DFT results

Q: What does DFT (r2SCAN) give for Na2Ti2Sb2O (I4/mmm)?
A: The net spin moment is 0.21 μB per atom.

Q: What does DFT (PBE) give for ZrVO4 (Pmc21) (spins ferromagnetic)?
A: The net spin moment is 0.17 μB per atom.